Computed values

amorphous InGaZnO4 of low density (4.75 g/cm³), O atom (bonded to 3 Ga at 1.84 to 1.92 Å), defect-free, quenched sample 7; r2SCAN with semicore states (remark: such values missed their lab check; a learned potential made the glass); quadrupole coupling C_Q of ¹⁷O: 5.67 MHz
amorphous SiO2 with 4.1 OH per nm², reaction O-H* + ZrCl4 → O-ZrCl3* + HCl at a full inhibitor layer of (dimethylamino)trimethylsilane (bound by SiMe3(NMe2) + H* → SiC3H9* + C2H7N; 2.8 per nm²), 1.45 nm² cell, gas at 10 Pa; transition-state theory on r2SCAN+rVV10 (remark: not checked against measurements; one patch of a glass that a learned potential made; the slab has a lower form; with estimated vibrations); log10 of the net rate per site in s⁻¹, ignoring competing reactions (150 °C): -8.4; log10 of the net rate per site in s⁻¹, ignoring competing reactions (250 °C): -7.1; log10 of the net rate per site in s⁻¹, ignoring competing reactions (350 °C): -6.1
unsupported (011) nanosheet comprising 8 cationic layers of orthorhombic Pca21-HfO2, polar axis c, in-plane lattice relaxed, with areas as cut, with 1 × (OH⁻ added on the positive face and H⁺ added on the negative face) per 37 Å² cell; r2SCAN+rVV10 (remark: not checked against measurements); mean cation Bader charge in cation layer 1 (counted from the polarization's positive face): 2.60 e; mean cation Bader charge in cation layer 2 (counted from the polarization's positive face): 2.64 e; mean cation Bader charge in cation layer 3 (counted from the polarization's positive face): 2.65 e; mean cation Bader charge in cation layer 4 (counted from the polarization's positive face): 2.65 e; mean cation Bader charge in cation layer 5 (counted from the polarization's positive face): 2.66 e; mean cation Bader charge in cation layer 6 (counted from the polarization's positive face): 2.65 e
uncovered Ru(0001) surface, etch step NF3(g) → F (on 2 Ru) + 2 F (each on 3 Ru) + N (on 1 Ru) (NF3 breaking its N-F bond), periodic surface cell, 1.01 nm² in area; r2SCAN+rVV10; zero-point correction to the activation barrier (from the adsorbed state): -0.02 eV; zero-point correction to the transition-state energy (relative to the separated reactants): -0.04 eV; zero-point correction to the adsorption energy before reaction: -0.02 eV; zero-point correction to the reaction energy (from the separated reactants to the product): -0.07 eV
Mo(110) slab with a NH3 adsorbate layer, slab area 1.12 × 10⁻¹⁴ cm² per cell; rev-vdW-DF2; work function (7.1 per nm²): 2.36 eV; mean Bader charge per adsorbate (7.1 per nm²): -0.10 e
pristine p(2×2)-reconstructed Si(100) with buckled dimers, Si atom (bonded to H and 3 C) of intact adsorbed SiHMe3, adsorbed at an areal density of 0.85/nm²; HSE06 ΔSCF on r2SCAN+rVV10 geometries (remark: its lab check passed, but had no case like this; less sure, as electrons probably drifted into a level that the hole pulls down); core-level Si 2p3/2 binding energy (from the vacuum level of the adsorbate-free surface, calibrated to one measured line): 106.07 eV; core-level Si 2p3/2 binding-energy shift (relative to the substrate's own line): 1.78 eV